{"formula": "PuCl3", "sg": "P6_3/m, No. 176", "xc": "MS0", "remark": "doubtful", "density of states within about 0.2 eV of the Fermi energy [states/eV per atom]": 1.561, "electron spin polarization in an energy window around E_F [%]": 100}
{"formula": "Al5Co4Mn(110) slab", "sg": "P4/mmm, No. 123", "case": "t_film = 4.0 Å", "xc": "optPBE-vdW", "density of states within about 0.2 eV of the Fermi energy [states/eV per atom]": 1.177, "electron spin polarization in an energy window around E_F [%]": -33.80, "maximum local spin moment [Bohr magnetons]": 2.797}
{"formula": "YNiSiN", "case": "(100) film, about 7 Å thick (on the ordered crystal's own axes), with Cu for the outermost Ni", "xc": "HSE06", "density of states within about 0.2 eV of the Fermi energy [states/eV per atom]": 0.250, "electron spin polarization in an energy window around E_F [%]": -11.92, "maximum local spin moment [Bohr magnetons]": 0.054}
{"formula": "CoMo2Ti3(110) slab", "sg": "P4/mmm, No. 123", "case": "t_film = 8.7 Å", "xc": "r2SCAN", "remark": "doubtful", "density of states within about 0.2 eV of the Fermi energy [states/eV per atom]": 0.999, "electron spin polarization in an energy window around E_F [%]": -7.07, "maximum local spin moment [Bohr magnetons]": 1.287}
{"formula": "AlGaAg2Y(100) slab", "sg": "P4/nmm, No. 129", "case": "t_film = 6.2 Å", "xc": "optB88-vdW", "density of states within about 0.2 eV of the Fermi energy [states/eV per atom]": 0.590}
{"formula": "AlCu2Ba(10-10) slab", "sg": "P6_3/mmc, No. 194", "case": "t_film = 7.4 Å", "xc": "r2SCAN", "density of states within about 0.2 eV of the Fermi energy [states/eV per atom]": 0.518}
{"formula": "PtMgLiSb", "sg": "F-43m, No. 216", "xc": "PBEsol", "density of states within about 0.2 eV of the Fermi energy [states/eV per atom]": 0.123}
{"formula": "TaIr", "sg": "P4/mmm", "case": "(110) surface, 10.1 Å film", "xc": "PBEsol", "density of states within about 0.2 eV of the Fermi energy [states/eV per atom]": 1.024}
{"formula": "GaCu2La2", "sg": "Immm, No. 71", "xc": "EV93", "density of states within about 0.2 eV of the Fermi energy [states/eV per atom]": 0.955}
{"formula": "Al2Ga2Yb", "sg": "I4/mmm, No. 139", "xc": "r²SCAN+SOC", "density of states within about 0.2 eV of the Fermi energy [states/eV per atom]": 0.858}
{"formula": "ThIrSi3", "sg": "I4mm", "case": "(100) surface, 6.4 Å film", "xc": "r2SCAN", "density of states within about 0.2 eV of the Fermi energy [states/eV per atom]": 0.529}
{"formula": "Al2NiRu2Nb(010) slab", "sg": "Amm2, No. 38", "case": "t_film = 4.2 Å", "xc": "r²SCAN+rVV10", "density of states within about 0.2 eV of the Fermi energy [states/eV per atom]": 0.680}
{"formula": "Al5Co2Rh2Ru(010) slab", "sg": "Cm, No. 8", "case": "t_film = 6.2 Å", "xc": "PBEsol", "density of states within about 0.2 eV of the Fermi energy [states/eV per atom]": 0.709}
{"formula": "Sc2SbTe", "sg": "P6_3/mmc, No. 194", "xc": "LDA", "density of states within about 0.2 eV of the Fermi energy [states/eV per atom]": 0.584}
{"formula": "NiTe", "sg": "I4/m, No. 87", "xc": "r2SCAN", "density of states within about 0.2 eV of the Fermi energy [states/eV per atom]": 0.644}
{"formula": "Ni3Pt3Co", "case": "(010) slab, film thickness ~7 Å, plane indexed on the ordered lattice, Au replacing the outermost Pt atoms", "xc": "r2SCAN", "density of states within about 0.2 eV of the Fermi energy [states/eV per atom]": 0.939, "electron spin polarization in an energy window around E_F [%]": -63.86, "maximum local spin moment [Bohr magnetons]": 2.138}
{"formula": "Cu4ScP2(11-20) slab", "sg": "R-3m, No. 166", "case": "t_film = 5.9 Å", "xc": "HSE06", "density of states within about 0.2 eV of the Fermi energy [states/eV per atom]": 0.325}
{"formula": "ZrSeTe", "sg": "Cm, No. 8", "case": "freestanding sheet, 2 monolayers", "xc": "LDA", "density of states within about 0.2 eV of the Fermi energy [states/eV per atom]": 0.211}
{"formula": "Pd2NpGe2", "sg": "I4/mmm, No. 139", "xc": "HSE06", "density of states within about 0.2 eV of the Fermi energy [states/eV per atom]": 0.539, "electron spin polarization in an energy window around E_F [%]": -11.08, "maximum local spin moment [Bohr magnetons]": 3.801}
{"formula": "Mg2Pd2In3", "sg": "C2/m", "case": "(100) surface, 13.7 Å film", "xc": "optB88-vdW", "remark": "doubtful", "density of states within about 0.2 eV of the Fermi energy [states/eV per atom]": 0.470}
{"formula": "MoPt2Si2Ge", "case": "(010) film, about 9 Å thick (on the ordered crystal's own axes), with Sn for the outermost Si", "xc": "optB88-vdW", "density of states within about 0.2 eV of the Fermi energy [states/eV per atom]": 0.865}
{"formula": "NiZrP2", "sg": "P4/nmm", "case": "(100) surface, 3.6 Å film", "xc": "AM05", "density of states within about 0.2 eV of the Fermi energy [states/eV per atom]": 0.473}
{"formula": "UAsTe", "sg": "P4/nmm", "case": "(100) surface, 4.1 Å film", "xc": "LDA", "density of states within about 0.2 eV of the Fermi energy [states/eV per atom]": 2.971, "electron spin polarization in an energy window around E_F [%]": 99.88, "maximum local spin moment [Bohr magnetons]": 1.110}
{"formula": "TaPt2SSe5", "sg": "Cm", "xc": "HSE06+D3(BJ)", "density of states within about 0.2 eV of the Fermi energy [states/eV per atom]": 0.303}
{"formula": "V2Nb4C3(10-10) slab", "sg": "P31m, No. 157", "case": "t_film = 9.1 Å", "xc": "PBEsol", "density of states within about 0.2 eV of the Fermi energy [states/eV per atom]": 0.690}
{"formula": "NiCoFe3(11-20) slab", "sg": "R3m, No. 160", "case": "t_film = 3.7 Å", "xc": "PBEsol", "remark": "not the ground state", "density of states within about 0.2 eV of the Fermi energy [states/eV per atom]": 1.104, "electron spin polarization in an energy window around E_F [%]": -63.89, "maximum local spin moment [Bohr magnetons]": 2.935}
{"formula": "InTi2N(11-20) slab", "sg": "R-3m, No. 166", "case": "t_film = 9.2 Å", "xc": "v2-sregTM", "density of states within about 0.2 eV of the Fermi energy [states/eV per atom]": 0.565}
{"formula": "cementite-type Cr3C(001) slab", "case": "t_film = 6.7 Å", "xc": "PBEsol", "density of states within about 0.2 eV of the Fermi energy [states/eV per atom]": 0.793}
{"formula": "MgSrGe3(001) slab", "sg": "Cmcm, No. 63", "case": "t_film = 6.1 Å", "xc": "HSE06", "remark": "doubtful", "density of states within about 0.2 eV of the Fermi energy [states/eV per atom]": 0.285}
{"formula": "Zr3CoGe2", "sg": "Pnma", "case": "(001) surface, 10.4 Å film", "xc": "r2SCAN", "density of states within about 0.2 eV of the Fermi energy [states/eV per atom]": 0.748}
{"formula": "CoFeMnTi(110) slab", "sg": "F-43m, No. 216", "case": "t_film = 4.0 Å", "xc": "vdW-DF-C09", "remark": "doubtful", "density of states within about 0.2 eV of the Fermi energy [states/eV per atom]": 1.298, "electron spin polarization in an energy window around E_F [%]": -50.59, "maximum local spin moment [Bohr magnetons]": 3.295}
{"formula": "Al2Y6O(111) slab", "sg": "Fm-3m, No. 225", "case": "t_film = 5.5 Å", "xc": "r2SCAN", "density of states within about 0.2 eV of the Fermi energy [states/eV per atom]": 1.119}